| Crystal | System | Method | Remark | Result |
|---|---|---|---|---|
| a Si vacancy near the interface of Si2N2O on Si(001) | 0.9 Å into the Si from interface 1, at a site bonded to 2 N + 2 Si | TASK | one site in one model; a nearby site is lower; a lower state of another sort isn't counted; includes a wider rearrangement of the stack; the carrier is trapped on other atoms nearby; its rebonding leaves an atom further out short of a bond; not converged with the cell's size; the same calculation in HSE06 missed its lab check | effective correlation energy U (charge -2) -0.12 eV |
| interstitial O in the near-interface region of the Al$_2$SiO$_5$/GaN(0001) system | 0.0 Å into the amorphous Al2SiO5 from interface 2, the N face, (000-1), of GaN against Al2SiO5, bonded to 1 Al + 3 Ga at charge +2, bonded to 1 Ga + 2 Si at charge -2 | TASK | one site in one model; its depth differs with its charge; the same calculation in HSE06 missed its lab check | effective correlation energy U (charge 0) 2.53 eV |